DFT results

compound, symmetry, case, method, remark, result
MgGeO3, C2/m, "(100) surface, 11.6 Å film", r²SCAN, doubtful: it includes the strain energy of another functional's geometry, specific surface energy 0.91 J m⁻²
ZrSiSe, P4/nmm, "(101) surface, 13.2 Å film", MACE-MPA-0+D3(BJ) (machine-learned potential), -, specific surface energy 1.70 J m⁻²
Ba2ZrTiO6, Fm-3m, "neutral Ba vacancy, 40-atom cell, from the pure elements", r²SCAN, -, ΔEf 9.67 eV
NbSnSe3S, Pm, -, LDA, doubtful: it includes the strain energy of another functional's geometry, "E_mix (ref. NbSnS4 and NbSnSe4, both P2/m) -3.026 meV per atom"
Cs2SiAs2, Ibam, "neutral Cs vacancy, 30-atom cell, from the pure elements", GGA-PBEsol, -, ΔEf 1.78 eV
TiMoN, Imma, "(100) surface, 6.2 Å film", GGA-PBEsol, -, WF 3.80 eV
LiSbSe2, Cm, "(010) surface, 8.6 Å film", GGA-PBE, -, IP 4.95 eV
CdZnSn2Sb4, I-4, -, GGA-PBE, -, lattice parameter a 6.522 Å; c 12.95 Å
GeBi2Te4, R-3m, "atomically thin sheet, 2 layers", LDA, -, IP 5.09 eV
MgHgZnTe3, P3m1, "(11-20) surface, 9.0 Å film", PET-MAD-S 1.6 (machine-learned potential), -, specific surface energy 0.28 J m⁻²
wurtzite SiGe, P63mc, "(11-20) surface, 11.9 Å film, hydrogen-capped", MS2, -, electron affinity 3.19 eV
SrNi2Ge2, I4/mmm, -, GGA-PBE, -, density of states N(E) averaged over approximately EF ± 0.2 eV 0.628 states/eV per atom
NbGeCSi, P3m1, "(11-20) surface, 7.3 Å film", GGA-PBEsol, -, mean nearest-neighbour distance 2.099 Å; geometric slab thickness excluding atomic radii 7.112 Å; shortest nearest-neighbor distance 1.926 Å
AuIn2, Fm-3m, "point defect Pd_Au, 1 in 8", GGA-PBE, doubtful, density of states N(E) averaged over approximately EF ± 0.4 eV 0.340 states/eV per atom
In4PNAs2, Pm, -, GGA-PBEsol, -, "density of states N(E) averaged over approximately EF ± 0.4 eV 0.152 states/eV per atom; E_mix (ref. In2PAs and In2NAs, both R3m) 23.21 meV per atom"
FeAs2, -, "film, in (100) orientation,, about 10 Å thick, with Bi for the outermost As", GGA-PBEsol, -, mean nearest-neighbour distance 2.361 Å; vertical distance between the top and bottom atoms 10.72 Å; substituent–host NN distance in the slab 2.614 Å